First-principles data

Crystal, Symmetry, System, Functional, Remark, Result
perfect crystal of hcp Ru, -, "pulled normal to (10-13) at 0 K with the lateral lattice held and no shear, in its smallest cell, which allows no slip", GGA-PBEsol, not checked against measurements, ideal tensile strength (maximum normal stress) 42.8 GPa
ZnS, F-43m, "in tension along [111], other stresses relaxed", GGA-PBEsol, the same calculation in r2SCAN missed its lab check, tensile σ_ideal (first true-stress peak) 13.3 GPa
RuAl, Pm-3m, "in tension along [210], other stresses relaxed", r²SCAN, this method missed its lab check; in r2SCAN an instability sets in before the peak, tensile σ_ideal (first true-stress peak) 31.4 GPa; normalised ideal strength σ_id/E 0.112
TiN, Fm-3m, "ordered substitutional alloy with B occupying 1/8 of the N sites, neutral Ti8N7B cell of symmetry Fm-3m, in tension along [100], other stresses relaxed", r²SCAN, not checked against measurements; earlier instabilities weren't tested; the pure host has one before its peak, tensile σ_ideal (first true-stress peak) 30.9 GPa; engineering strain corresponding to the ideal tensile strength 15 %; relative change in theoretical tensile strength σ_th vs. the pure host -3.0 %
substitutional Ru at the Σ5(210)[001] symmetric tilt grain boundary in fcc Cu, -, "one Ru atom per 0.14 nm² of boundary, pulled along its normal at 0 K with the lateral lattice held, 30-site bicrystal 3.6 Å across at its narrowest with boundaries 12 Å apart", r²SCAN, not checked against measurements; usually a few % past an instability, ideal tensile strength (maximum normal stress) 22.3 GPa
Pd, Fm-3m, "in tension along [100], other stresses relaxed", GGA-PBEsol, the same calculation in r2SCAN missed its lab check; in r2SCAN an instability sets in before the peak, tensile σ_ideal (first true-stress peak) 28.4 GPa
GeTe, R3m, "polar rhombohedral structure, in tension along [2-1-13], other stresses relaxed", RPBE, the same calculation in r2SCAN missed its lab check; the functionals may not fail in the same way, tensile σ_ideal (first true-stress peak) 0.72 GPa
IrSi, Pnma, "MnP-type structure, axes b < a < c, in tension along [010], other stresses relaxed", RPBE, the same calculation in r2SCAN missed its lab check; in r2SCAN an instability sets in before the peak, tensile σ_ideal (first true-stress peak) 20.3 GPa
InP, P63mc, "wurtzite structure, in tension along [0001], other stresses relaxed", HSE06 on r2SCAN geometries, the same calculation in r2SCAN missed its lab check, theoretical tensile strength (estimated at the strain of the r2SCAN stress peak) 12.6 GPa
SrF2, Fm-3m, "fluorite-type structure, in tension along [110], other stresses relaxed", GGA-PBEsol, the same calculation in r2SCAN missed its lab check; in r2SCAN an instability sets in before the peak, tensile σ_ideal (first true-stress peak) 10.8 GPa
Al3Sc, Pm-3m, "L12 structure, under a constant hydrostatic tension of 2 GPa, in tension along [100], other stresses relaxed, stress and strain counted from the hydrostatic state", r²SCAN, not checked against measurements; in r2SCAN an instability sets in before the peak, tensile σ_ideal (first true-stress peak) 17.4 GPa; engineering strain corresponding to the ideal tensile strength 27.5 %